Simulation summary

With HSE06@PBE, we obtain for In substituting for Al (site 3 of 3) in Al5BN6 in R3 (1 in 20) a computed maximum gap around the Fermi energy of 5.199 eV and a computed E_gap (HOMO-LUMO) of 5.199 eV. Calculations on In at the Si position (site 1 of 5) in Co2Ni2Si7Ge in Fmm2 (substitution level 1/14) with LDA yield an electronic DOS in a window of about ±0.4 eV centered on the Fermi energy of 0.273 states/eV per atom. With LDA, we obtain for a nanosheet of sudovikovite (platinum(IV) selenide) (2-layer) an E_vac − E_VBM of 5.2 eV. Calculations on HfTiS4 in Pc with GGA-PBE yield an incompressibility of 74 GPa.